Relaxed structures from a DFT study of Ge on As's site at the Ga core of the 90° Shockley partial in GaAs (F-43m)

They can include metastable forms and reference structures, such as a clean host or a free molecule. Learned potentials proposed many of the starting structures, and made any amorphous part.

The defect in the dipole's cell (As287Ga288Ge, charge +1), relaxed in r2SCAN:
576
Lattice="19.6274 -19.6999 0.0151 21.968 19.6999 -0.0305 0 0 16.0337" pbc="T T T"
Ga 18.008 -12.71 0.007
Ga 24.92 -12.698 0.006
As 10.981 -10.266 0.013
As 24.884 -10.25 0.006
As 17.97 -10.249 0.009
Ga 20.289 -9.435 0.008
As 20.318 -6.976 0.013
As 27.198 -6.988 0.007
Ga 22.636 -6.156 0.01
Ga 29.501 -6.194 0.023
Ga 15.685 -6.13 0.016
As 15.79 -3.667 0.033
As 22.752 -3.695 0.011
As 29.558 -3.738 0.015
Ga 18.156 -2.866 0.025
Ga 25.072 -2.865 0.001
As 3.448 -0.429 0.027
Ga 20.806 0.419 0.018
As 35.455 2.825 -0.002
As 21.127 2.866 0.011
As 14.355 2.999 -0.003
Ga 23.463 3.702 0.003
Ga 37.767 3.71 -0.02
Ga 16.638 3.754 0.009
As 30.603 6.096 0.026
As 16.709 6.189 0.012
As 23.577 6.156 0.002
Ga 32.942 6.947 -0.008
Ga 19.003 6.992 0.003
Ga 25.908 6.967 0.002
As 12.132 9.428 -0.011
As 19.021 9.438 0.005
As 25.943 9.426 -0.005
Ga 14.43 10.218 0.029
Ga 28.27 10.244 0.004
Ga 21.318 10.261 -0.007
As 21.276 12.716 -0.014
As 28.242 12.708 -0.019
Ga 16.689 13.47 -0.01
Ga 23.578 13.534 -0.022
Ga 18.853 16.801 -0.027
As 18.463 -0.418 0.059
Ga 30.588 3.613 0.083
As 14.404 12.655 0.071
Ga 31.871 -3.01 0.215
Ga 13.828 0.627 0.284
As 32.434 -0.622 0.721
Ga 11.565 0.65 1.287
As 34.729 -0.614 1.735
As 12.165 -3.54 1.912
Ga 24.309 0.423 1.942
As 10.992 2.994 1.862
Ga 13.223 3.878 1.947
As 16.996 -16.817 2.004
Ga 19.301 -15.986 2.005
As 19.179 -13.534 2.007
As 26.07 -13.543 1.994
Ga 14.475 -12.747 2.011
Ga 21.484 -12.718 2.005
As 14.465 -10.264 2.008
As 21.442 -10.263 2.008
As 28.31 -10.261 1.998
Ga 30.615 -9.498 2.005
Ga 9.814 -9.413 2.018
Ga 16.799 -9.433 2.015
Ga 23.744 -9.44 2.009
As 30.603 -7.073 2.012
As 16.831 -6.963 2.026
As 23.767 -6.987 2.011
As 9.818 -6.926 2.002
Ga 19.169 -6.155 2.02
Ga 26.069 -6.174 2.007
Ga 12.153 -6.035 1.959
As 4.997 -3.706 1.999
As 19.287 -3.693 2.031
As 26.159 -3.718 2.004
Ga 35.106 -3.033 2.006
Ga 7.316 -2.872 2.014
Ga 21.627 -2.864 2.012
Ga 28.463 -2.932 2.016
Ga 14.603 -2.818 2.019
As 28.784 -0.476 1.95
As 21.947 -0.415 2.002
Ga 4.62 0.415 2.018
Ga 39.288 0.431 1.961
As 4.274 2.866 1.986
As 17.691 2.87 2.023
As 24.628 2.868 1.994
Ga 34.162 3.57 2.003
Ga 6.55 3.706 1.954
Ga 20.006 3.695 2.017
Ga 27.004 3.663 1.999
As 27.084 6.13 2
As 34.105 6.068 1.99
As 20.119 6.15 2.01
As 13.278 6.282 2.001
Ga 29.434 6.93 2.036
Ga 8.714 7.007 1.956
Ga 15.585 7.009 2.013
Ga 22.429 6.979 2.005
As 15.586 9.439 2.029
As 22.464 9.436 2
As 29.458 9.414 2.008
Ga 17.877 10.252 2.01
Ga 24.778 10.254 1.996
As 17.834 12.697 2.007
As 24.747 12.714 1.986
Ga 20.12 13.527 1.993
Ga 27.063 13.535 1.985
As 20.009 15.98 1.978
Ga 22.291 16.815 1.97
As 21.98 19.273 1.97
Ga 32.889 -6.295 2.118
As 6.991 -0.415 2.059
As 15.043 -0.384 2.147
Ga 17.393 0.42 2.094
As 31.711 2.769 2.136
As 32.852 -3.864 2.241
Ga 31.031 0.396 2.451
Ge 10.927 -0.314 3.555
Ga 10.953 -2.742 3.933
As 38.087 -0.427 3.904
Ga 27.637 0.403 3.905
Ga 35.7 0.416 3.873
Ga 9.921 3.805 3.904
As 20.465 -16.825 4.005
Ga 22.758 -15.999 4.003
As 15.682 -13.544 4.009
As 22.633 -13.55 4.007
Ga 18.005 -12.719 4.009
Ga 24.925 -12.734 4
As 10.978 -10.274 4.02
As 17.971 -10.259 4.012
As 24.873 -10.286 4.008
Ga 27.162 -9.477 4.003
Ga 13.299 -9.394 4.002
Ga 20.291 -9.444 4.011
As 20.323 -6.986 4.015
As 27.156 -7.044 4.011
As 13.311 -6.903 3.982
Ga 29.464 -6.33 4.016
Ga 22.636 -6.159 4.012
Ga 8.624 -6.107 4.01
Ga 15.666 -6.112 4.028
As 29.455 -3.916 4.005
As 36.24 -3.761 4.03
As 22.75 -3.703 4.011
As 8.595 -3.637 4
As 15.748 -3.642 4.043
Ga 3.794 -2.895 4.003
Ga 18.134 -2.855 4.03
Ga 25.065 -2.878 4.004
As 3.48 -0.437 3.993
As 25.335 -0.425 3.979
Ga 1.154 0.421 3.983
Ga 20.839 0.419 4.034
Ga 8.292 0.49 3.959
As 28.145 2.824 4.026
As 7.691 2.898 3.966
As 21.14 2.867 4.014
As 35.425 2.857 3.991
As 14.256 2.97 3.979
Ga 16.59 3.713 4.021
Ga 23.476 3.695 4.002
Ga 37.765 3.699 3.97
As 9.869 6.234 3.959
As 16.68 6.164 4.023
As 23.585 6.154 4.004
Ga 32.941 6.935 4.003
Ga 12.149 7.044 4.009
Ga 18.985 6.971 4.013
Ga 25.916 6.968 4.002
As 19.013 9.422 4.011
As 25.952 9.433 3.998
As 12.132 9.465 4.015
Ga 14.444 10.209 4.043
Ga 21.311 10.252 4.005
Ga 28.28 10.257 4.004
As 21.273 12.708 3.997
As 28.266 12.729 3.988
Ga 16.691 13.49 4.019
Ga 23.575 13.527 3.99
As 23.462 15.982 3.976
Ga 18.856 16.821 3.975
As 18.474 -0.409 4.098
Ga 13.895 0.549 4.107
Ga 30.57 3.606 4.131
As 30.595 6.09 4.07
As 14.423 12.636 4.082
Ga 31.664 -3.04 4.245
As 31.147 -0.637 4.772
As 28.843 -0.623 5.764
Ga 10.998 0.659 5.756
As 34.779 -0.478 5.92
As 7.004 -0.394 5.922
Ga 39.265 0.423 5.916
As 21.995 19.284 5.944
As 16.976 -16.823 6.006
Ga 19.291 -15.996 6.006
As 19.17 -13.542 6.014
As 26.075 -13.537 6.002
Ga 14.511 -12.704 6.013
Ga 21.478 -12.726 6.011
As 21.434 -10.271 6.017
As 28.314 -10.255 6.007
As 14.483 -10.236 6.002
Ga 23.736 -9.451 6.009
Ga 30.612 -9.471 6.038
Ga 9.814 -9.418 6.027
Ga 16.814 -9.425 6.014
As 16.846 -6.964 6.014
As 23.753 -7 6.017
As 30.602 -7.044 6.044
As 9.815 -6.932 6.018
Ga 19.18 -6.155 6.018
Ga 26.055 -6.203 6.015
Ga 12.152 -6.061 5.997
As 26.119 -3.757 6.017
As 5.008 -3.703 6.007
As 19.3 -3.699 6.016
As 12.167 -3.569 5.959
Ga 28.419 -3.026 5.99
Ga 7.324 -2.856 5.989
Ga 21.638 -2.869 6.016
Ga 35.079 -2.94 6.016
Ga 14.573 -2.785 6.048
As 21.964 -0.421 6.023
Ga 4.641 0.415 5.955
Ga 24.288 0.435 6.002
As 4.287 2.867 5.981
As 17.681 2.874 6.029
As 24.612 2.878 6.013
As 10.992 3.055 5.974
Ga 6.56 3.714 5.981
Ga 20.008 3.691 6.015
Ga 26.971 3.691 6.003
Ga 34.241 3.688 6.033
Ga 13.287 3.825 6.029
As 34.158 6.148 6.006
As 13.277 6.245 6.015
As 20.12 6.15 6.017
As 27.073 6.15 6.013
Ga 8.721 7.009 5.972
Ga 15.582 7 6.035
Ga 22.434 6.975 6.009
Ga 29.418 6.958 6.047
As 15.585 9.433 6.048
As 22.469 9.434 6.008
As 29.451 9.432 6.018
Ga 17.881 10.239 6.017
Ga 24.784 10.252 6.003
As 17.845 12.681 6.011
As 24.753 12.714 5.994
Ga 20.124 13.536 6
Ga 27.071 13.535 5.991
As 20.014 15.993 5.983
Ga 22.298 16.825 5.979
Ga 32.898 -6.282 6.096
Ga 17.263 0.436 6.077
As 31.911 2.823 6.149
As 32.866 -3.85 6.174
As 14.812 -0.315 6.214
Ga 32.551 0.443 6.456
As 10.266 -0.42 7.8
Ga 10.849 -2.842 7.927
As 25.49 -0.423 7.944
As 38.235 -0.434 7.95
Ga 27.886 0.416 7.9
Ga 35.936 0.392 7.873
As 20.463 -16.827 8.004
Ga 22.757 -16.004 8.001
As 15.686 -13.531 8.02
As 22.64 -13.547 8.009
Ga 18.008 -12.709 8.021
Ga 24.924 -12.698 7.996
As 10.981 -10.265 8.035
As 24.886 -10.25 8.009
As 17.97 -10.249 8.023
Ga 13.311 -9.419 8.01
Ga 20.29 -9.435 8.021
Ga 27.183 -9.433 8.009
As 20.318 -6.976 8.027
As 27.198 -6.986 8.021
As 13.341 -6.943 7.983
Ga 22.636 -6.156 8.022
Ga 29.501 -6.194 8.041
Ga 8.6 -6.136 8.024
Ga 15.688 -6.135 8.015
As 36.231 -3.787 8.003
As 8.518 -3.674 8.02
As 15.798 -3.671 8.003
As 22.752 -3.695 8.024
As 29.557 -3.737 8.033
Ga 3.826 -2.868 8.016
Ga 18.165 -2.867 8.018
Ga 25.072 -2.864 8.015
As 3.557 -0.407 8.001
As 18.491 -0.419 8.017
Ga 1.179 0.418 7.983
Ga 7.953 0.427 8.011
Ga 20.826 0.422 8.001
As 35.455 2.826 8.014
As 7.658 2.89 7.996
As 21.134 2.87 8.021
As 28.181 2.853 7.985
As 14.379 3.025 8.041
Ga 23.468 3.706 8.015
Ga 37.768 3.711 7.994
Ga 9.885 3.817 8.005
Ga 16.659 3.772 8.044
As 30.602 6.096 8.045
As 9.85 6.239 7.985
As 16.721 6.204 8.038
As 23.58 6.16 8.018
Ga 32.941 6.948 8.013
Ga 12.146 7.018 8.023
Ga 19.015 7.003 8.026
Ga 25.911 6.971 8.018
As 12.135 9.44 8.018
As 19.029 9.448 8.024
As 25.947 9.432 8.013
Ga 21.327 10.271 8.013
Ga 28.273 10.25 8.022
As 21.287 12.726 8.005
As 28.249 12.717 8.005
Ga 16.691 13.474 8.009
Ga 23.591 13.547 7.999
As 23.487 16.005 7.985
Ga 18.855 16.802 7.99
Ga 30.587 3.613 8.101
Ga 14.435 10.224 8.053
As 14.406 12.66 8.091
Ga 31.869 -3.011 8.233
Ga 13.884 0.65 8.355
As 32.43 -0.622 8.739
Ga 11.681 0.633 9.458
As 34.727 -0.612 9.751
As 12.25 -3.589 9.89
As 17 -16.815 10.014
Ga 19.307 -15.986 10.013
As 19.181 -13.533 10.018
As 26.054 -13.503 9.999
Ga 14.477 -12.745 10.027
Ga 21.487 -12.718 10.014
As 14.466 -10.262 10.022
As 21.442 -10.262 10.021
As 28.305 -10.239 10.015
Ga 30.613 -9.489 10.031
Ga 9.817 -9.403 10.041
Ga 16.8 -9.43 10.028
Ga 23.744 -9.441 10.018
As 30.603 -7.066 10.032
As 16.83 -6.958 10.035
As 23.765 -6.986 10.025
As 9.829 -6.911 10.026
Ga 19.168 -6.151 10.031
Ga 26.066 -6.171 10.022
Ga 12.179 -6.071 9.967
As 5.034 -3.676 10.029
As 19.285 -3.688 10.037
As 26.155 -3.715 10.021
Ga 35.106 -3.03 10.023
Ga 21.626 -2.861 10.024
Ga 28.46 -2.93 10.033
Ga 14.685 -2.814 10.01
As 28.779 -0.474 9.969
As 21.945 -0.411 10.007
Ga 4.676 0.419 10.038
Ga 24.307 0.425 9.954
Ga 39.303 0.434 9.959
As 4.252 2.866 9.999
As 17.726 2.874 10.041
As 24.63 2.87 10.009
As 10.987 2.954 9.964
Ga 34.163 3.57 10.02
Ga 20.026 3.704 10.034
Ga 27.005 3.666 10.016
Ga 6.497 3.759 9.973
Ga 13.228 3.848 10.016
As 27.087 6.134 10.017
As 34.106 6.068 10.007
As 20.133 6.158 10.028
As 13.28 6.262 10.037
Ga 8.702 7.035 9.98
Ga 15.585 7.003 10.041
Ga 22.44 6.989 10.024
As 22.475 9.447 10.019
As 29.463 9.423 10.026
Ga 17.877 10.251 10.029
Ga 24.789 10.269 10.016
As 17.836 12.697 10.024
As 24.764 12.73 10.006
Ga 20.122 13.53 10.01
Ga 27.083 13.562 10.01
As 20.013 15.984 9.993
Ga 22.295 16.82 9.983
As 22.003 19.28 9.95
Ga 32.889 -6.291 10.137
Ga 7.355 -2.804 10.057
As 15.22 -0.403 10.107
As 7.063 -0.343 10.146
Ga 17.503 0.417 10.069
Ga 29.436 6.936 10.055
As 15.586 9.436 10.051
As 31.71 2.768 10.154
As 32.852 -3.862 10.259
Ga 31.027 0.397 10.47
As 11.792 -0.384 11.712
Ga 11.184 -2.772 11.941
As 38.098 -0.425 11.907
Ga 27.629 0.404 11.924
Ga 35.709 0.417 11.885
As 20.449 -16.826 12.02
Ga 22.738 -15.995 12.021
As 15.685 -13.541 12.026
As 22.624 -13.546 12.022
Ga 18.008 -12.715 12.024
Ga 24.912 -12.72 12.019
As 10.983 -10.272 12.037
As 17.971 -10.254 12.029
As 24.865 -10.275 12.025
Ga 27.154 -9.464 12.021
Ga 13.306 -9.396 12.022
Ga 20.291 -9.44 12.027
As 20.318 -6.98 12.033
As 27.152 -7.034 12.028
As 13.323 -6.908 12.007
Ga 29.461 -6.324 12.034
Ga 22.634 -6.159 12.029
Ga 15.676 -6.111 12.045
Ga 8.673 -6.018 12.033
As 29.453 -3.912 12.022
As 36.24 -3.761 12.045
As 22.742 -3.7 12.029
As 8.699 -3.508 12.03
Ga 3.788 -2.884 12.017
Ga 25.059 -2.877 12.022
Ga 18.151 -2.849 12.048
As 3.455 -0.428 11.984
As 25.323 -0.422 12
Ga 1.138 0.42 11.98
As 28.143 2.825 12.044
As 14.296 2.876 11.992
As 21.154 2.87 12.033
As 35.43 2.858 12.005
As 7.582 3.003 11.993
Ga 16.589 3.694 12.035
Ga 23.485 3.702 12.02
Ga 37.77 3.701 11.984
Ga 9.854 3.832 11.969
As 16.686 6.147 12.04
As 23.596 6.162 12.021
As 9.849 6.257 11.971
Ga 32.943 6.936 12.02
Ga 12.139 7.037 12.034
Ga 18.986 6.967 12.03
Ga 25.927 6.983 12.019
As 19.013 9.418 12.027
As 12.13 9.461 12.035
As 25.97 9.452 12.015
Ga 21.311 10.252 12.022
Ga 28.301 10.291 12.022
As 21.273 12.707 12.013
As 28.306 12.775 12.008
Ga 16.69 13.49 12.035
Ga 23.574 13.53 12.006
As 23.459 15.984 11.991
Ga 18.856 16.822 11.988
As 15.771 -3.643 12.064
As 18.512 -0.406 12.117
Ga 14.079 0.402 12.102
Ga 20.86 0.42 12.055
Ga 30.569 3.607 12.148
As 30.597 6.091 12.087
Ga 14.441 10.207 12.062
As 14.423 12.634 12.099
Ga 8.093 0.614 12.239
Ga 31.663 -3.038 12.262
As 31.145 -0.635 12.79
Ga 10.307 0.611 13.329
As 28.84 -0.621 13.782
As 34.786 -0.477 13.933
Ga 39.26 0.421 13.929
As 10.947 2.93 13.928
As 16.973 -16.824 14.025
Ga 19.286 -15.995 14.027
As 19.169 -13.54 14.033
As 26.049 -13.505 14.036
Ga 14.515 -12.702 14.032
Ga 21.477 -12.724 14.032
As 21.432 -10.268 14.036
As 14.484 -10.233 14.026
As 28.305 -10.242 14.023
Ga 23.735 -9.451 14.033
Ga 9.817 -9.409 14.039
Ga 16.815 -9.419 14.035
As 16.843 -6.956 14.041
As 23.751 -6.999 14.037
As 9.827 -6.918 14.034
Ga 26.053 -6.202 14.036
Ga 12.17 -6.063 14.029
Ga 19.178 -6.149 14.041
As 26.117 -3.755 14.035
As 4.996 -3.713 14.013
As 19.294 -3.692 14.048
As 12.22 -3.576 14.034
Ga 28.416 -3.024 14.007
Ga 21.634 -2.866 14.04
Ga 35.081 -2.939 14.032
Ga 7.3 -2.827 14.002
As 6.747 -0.415 14.012
Ga 4.472 0.41 14.023
Ga 24.28 0.435 14.03
As 4.239 2.872 14.011
As 17.696 2.866 14.044
As 24.612 2.878 14.035
Ga 13.233 3.728 13.995
Ga 20.013 3.689 14.033
Ga 26.971 3.693 14.022
Ga 34.244 3.687 14.048
Ga 6.498 3.756 14.019
As 20.123 6.147 14.033
As 34.161 6.148 14.021
As 13.26 6.174 14.016
As 27.075 6.153 14.031
Ga 8.703 7.026 13.983
Ga 15.558 6.969 14.042
Ga 22.434 6.974 14.025
As 22.468 9.431 14.023
As 29.456 9.438 14.033
Ga 17.87 10.226 14.031
Ga 24.783 10.25 14.018
As 17.839 12.671 14.026
As 24.749 12.709 14.008
Ga 20.116 13.53 14.014
Ga 27.064 13.533 14.003
As 20.005 15.987 13.998
Ga 22.287 16.823 13.991
As 21.985 19.283 13.953
Ga 30.607 -9.467 14.051
As 30.601 -7.041 14.059
Ga 32.898 -6.281 14.112
Ga 14.625 -2.784 14.089
As 21.953 -0.417 14.062
Ga 17.312 0.424 14.116
Ga 29.42 6.962 14.063
As 15.575 9.409 14.061
As 32.867 -3.849 14.189
As 31.914 2.824 14.165
As 14.922 -0.333 14.255
Ga 32.556 0.444 14.47
As 10.185 -0.389 15.608
Ga 10.808 -2.777 15.936
Ga 27.887 0.416 15.919
Ga 35.94 0.391 15.892
Ga 9.861 3.801 15.92
As 20.448 -16.827 16.033
Ga 22.741 -15.999 16.033
As 15.686 -13.533 16.039
As 22.634 -13.543 16.037
Ga 13.309 -9.413 16.035
Ga 27.182 -9.436 16.033
As 13.338 -6.935 16.023
Ga 8.592 -6.14 16.034
As 36.23 -3.789 16.019
As 8.503 -3.683 16.016
Ga 3.799 -2.884 16.023
As 25.491 -0.423 15.965
As 38.239 -0.435 15.97
Ga 1.109 0.414 16.028
Ga 7.895 0.372 15.988
As 7.641 2.857 15.982
As 28.182 2.853 16.002
As 9.839 6.227 15.975
Ga 12.137 7.002 16.007
As 23.465 15.99 15.996
